Computed values

With r2SCAN, we obtain for Hf6Co8Be15 in Fm-3m a bulk modulus of 133 GPa.